At the HSE06 level, an In atom (bonded to 2 O at 2.14 to 2.21 Å and 2 As at 2.57 to 2.61 Å; 3.1 Å from the defect's centre; 0.6 Å into the In0.5Ga0.5As from the interface) at an O vacancy (charge 0; at the interface) in a stack of overlayer of Al₂O₃ on (001)-oriented In₀.₅Ga₀.₅As terminated by cations (remark: one small model of the interface; the alloy is an ordered stand-in; includes a wider rearrangement of the stack; its carriers may lie in a trap of the stack's own; atoms move off their sites) shows an IAO atomic charge of indium in the electronic ground state of 0.75 e.
According to HSE06, an added In atom (bonded to 5 O at 2.02 to 2.32 Å; 2.1 Å into the amorphous Al2O3 from the interface) at In on Al's site (charge 0; 2.1 Å into the amorphous Al2O3 from the interface) in a stack of all-amorphous Al₂O₃-on-InGaZn₄O₇ stack (remark: one small model of the interface) has an IAO atomic charge of indium in the electronic ground state of 1.25 e.